Computed values

[DFT (PBEsol)] HfZrTi2Si4 in Pmmm, no. 47: volume = 16 Å³/atom
[DFT (PBEsol)] Hf2ZrTiO8 in I-4, no. 82, under biaxial strain of +1.2% in the (100) plane: volume = 11 Å³/atom